Within DFT-PBEsol, Hf2WPd (Cmmm) (remark: doubtful: it relaxed to a cell whose proportions differ from the given one's by over 8%) is found to have a DOS within ~0.4 eV of EF of 0.685 states/eV per atom and a max. Γ phonon freq. (computed cell) of 170.3 1/cm.
Within DFT-PBEsol, Ag3InCu2Sn2 (Amm2) (lattice fixed to that of Ag3AuCu2Sn2) is found to have an average nearest-neighbour interatomic distance of 2.719 angstrom and an average nearest-neighbor distance at the 12-coordinate In site of 2.925 angstrom.
Within DFT-r2SCAN, Ca2AlGaSb2O10 (C2) (remark: without LO-TO splitting) is found to have a highest optical phonon frequency at Γ of 859 1/cm.
Within DFT (LDA), Ti4BN3 (Pm-3m) is found to have an enthalpy of formation of -1.8 eV per atom.
Within DFT-HSE06, SnGeTe2 (Pm) is found to have a mixing energy relative to GeTe and SnTe in the R3m structure of 19.61 meV per atom.
Within DFT-PBEsol, LaPt2Sn (R-3m) is found to have an enthalpy of formation of -0.9 eV per atom.
MgZnSn2As4 (I-4) (-1% (100) biaxial strain) was studied in DFT-PBEsol, where its calculated minimum direct band gap equals 0.146 eV.
stannite Cu2ZnSiTe4 (I-42m) was studied in DFT-r2SCAN, where its V/N equals 27 Å3/atom.
GaAl3N2Sb2 (P3m1) was studied in DFT-PBEsol (remark: doubtful: it relaxed to a cell whose proportions differ from the given one's by over 8%), where its enthalpy of formation equals -0.3 eV per atom.
Within PET-OMAD-S (machine-learned potential), CuInGa4Se8 (P-42m) is found to have a single-crystal elastic constant C44 of 28.10 GPa, a Poisson's ratio νH in the Hill approximation of 0.262, a longitudinal sound velocity vl (polycrystalline) of 3.609 km/s, a polycrystalline shear wave velocity of 2.048 km/s and a Debye temperature from elastic constants of 235.3 K.
Within MS0, Al4N3P (P-43m) (+2.25% (001) biaxial strain) is found to have a strain energy of 8.871 meV per atom and a mean in-plane stress (negative in compression) of 5.051 GPa.
Hf2VIrO8 (Cmm2) was studied in DFT-r2SCAN, where its calculated VBM–CBM gap equals 0.3 eV.